At the SOGGA level, ZrSnTe4 (space group P2/m) (remark: doubtful: it includes the strain energy of another functional's geometry) shows a formation enthalpy of -0.43 eV/atom.
According to DFT (PBEsol), Mg2SiSeS3 (space group P1) has a formation enthalpy of -1.02 eV/atom.
At the optB86b-vdW level, CoFeSb (space group P4/nmm) (remark: doubtful: it includes the strain energy of another functional's geometry) shows a formation enthalpy of 0.06 eV/atom.
According to DFT-LDA, cadmium metaphosphate (space group P-31m) (remark: doubtful: it includes the strain energy of another functional's geometry) has a formation enthalpy of -2.26 eV/atom.